Compound	Space group	Case	Functional	Remark	Result
GeSi₂	No. 164	(0001) plane strained biaxially by -1.2%	r²SCAN	-	energy relative to the unstrained cell 4.646 meV/atom; mean in-plane stress, positive in tension -2.892 GPa
V₂Cr₂C₃	No. 12	(001) plane strained biaxially by +1.5%	MACE-MPA-0 (machine-learned potential)	-	energy relative to the unstrained cell 7.039 meV/atom; mean in-plane stress, positive in tension 7.705 GPa
laitakarite (Bi₄Se₃)	No. 166	(10-10) plane strained biaxially by +1%	GFN1-xTB (tight binding)	-	energy relative to the unstrained cell 1.339 meV/atom; mean in-plane stress, positive in tension 0.780 GPa
W4Ru2CoCu	Amm2	+1% uniaxial strain along [001]	MACE-MPA-0 (machine-learned potential)	-	energy relative to the unstrained cell 1.119 meV/atom; uniaxial stress, positive in tension 2.491 GPa
Ba₂AgSbO₆	No. 87	-2.4% strain applied along the [001] axis	GGA-PBEsol	-	energy relative to the unstrained cell 1.990 meV/atom; uniaxial stress, positive in tension -1.832 GPa
Pb₃CdSnTe₅	No. 160	+1.6% biaxial (0001) strain at constant perpendicular cell length	PET-OMAD-S (machine-learned potential)	-	energy relative to the unstrained cell 4.379 meV/atom; mean in-plane stress, positive in tension 1.342 GPa
CdNb₂O₆	No. 12	(001) plane strained biaxially by -1.2%	LDA	-	energy relative to the unstrained cell 2.753 meV/atom; mean in-plane stress, positive in tension -2.907 GPa
Ir₃Si₂	No. 164	(0001) plane strained biaxially by -1%	MACE-MPA-0 (machine-learned potential)	-	energy relative to the unstrained cell 2.994 meV/atom; mean in-plane stress, positive in tension -3.348 GPa
Co₉AgCu₂	No. 2	-1.5% biaxial (001) strain at constant perpendicular cell length	EAM (force field)	-	energy relative to the unstrained cell 5.875 meV/atom; mean in-plane stress, positive in tension -5.567 GPa
MnCo₇	No. 225	(110) plane strained biaxially by -1%	SevenNet-l3i5 (machine-learned potential)	-	energy relative to the unstrained cell 2.466 meV/atom; mean in-plane stress, positive in tension -3.976 GPa
AgIn₃As₂Te₂	No. 115	[001], [100] shear strain component = +1.5%	LDA	-	energy relative to the unstrained cell 0.529 meV/atom; shear stress 0.384 GPa
Si5S6	C2/m	+1.6% uniaxial strain along [100], other dimensions held	PET-OMAD-S (machine-learned potential)	-	energy relative to the unstrained cell 1.385 meV/atom; uniaxial stress, positive in tension 1.588 GPa
Rb2Al2PbSn	P4mm	+4.5% shear strain between [110] and [001]	r²SCAN	-	energy relative to the unstrained cell 1.894 meV/atom; shear stress 0.397 GPa
Sc₆TeSe	No. 38	+3% biaxial (001) strain at constant perpendicular cell length	HSE	-	energy relative to the unstrained cell 21.33 meV/atom; mean in-plane stress, positive in tension 4.628 GPa
Sr₆In₂O	No. 225	+0.5% strain applied along the [111] axis	MACE-MPA-0 (machine-learned potential)	-	energy relative to the unstrained cell 0.131 meV/atom; uniaxial stress, positive in tension 0.247 GPa
α-GeSe	-	+0.75% strain applied along the [010] axis	r²SCAN+rVV10	-	energy relative to the unstrained cell 0.254 meV/atom; uniaxial stress, positive in tension 0.429 GPa
MoSi2-type Ti₂Pd	-	+1.5% [001] uniaxial strain, lateral dimensions fixed	PET-OMat-S (machine-learned potential)	-	energy relative to the unstrained cell 1.752 meV/atom; uniaxial stress, positive in tension 2.252 GPa
CsTmS₂	No. 166	(0001) plane strained biaxially by -1%	GGA-PBEsol	doubtful: the reference from which the result counts may be unsound	energy relative to the unstrained cell -6.981 meV/atom
BaTiS₄	No. 15	(100) plane strained biaxially by +1%	MACE-MPA-0 (machine-learned potential)	-	energy relative to the unstrained cell 0.992 meV/atom; mean in-plane stress, positive in tension 0.565 GPa
C14H16Cl2N2O6	P-1	+2.4% biaxial strain in the (100) plane	rVV10	-	energy relative to the unstrained cell 0.703 meV/atom; mean in-plane stress, positive in tension 0.491 GPa
URh₂Si₂	No. 69	(110) plane strained biaxially by +0.75%	SevenNet-l3i5 (machine-learned potential)	-	energy relative to the unstrained cell 1.650 meV/atom; mean in-plane stress, positive in tension 2.138 GPa
WTiSn₂Se₈	No. 12	(001) plane strained biaxially by -0.5%	r²SCAN	-	energy relative to the unstrained cell 0.309 meV/atom; mean in-plane stress, positive in tension -0.363 GPa
In₂Te₃	No. 36	+1% biaxial (001) strain at constant perpendicular cell length	PET-MAD-S 1.6+D3(BJ) (machine-learned potential)	-	energy relative to the unstrained cell 1.252 meV/atom; mean in-plane stress, positive in tension 0.570 GPa
Hg₅SSeTe₃	No. 160	(0001) plane strained biaxially by +1.6%	Stillinger-Weber (force field)	-	energy relative to the unstrained cell 3.768 meV/atom; mean in-plane stress, positive in tension 1.222 GPa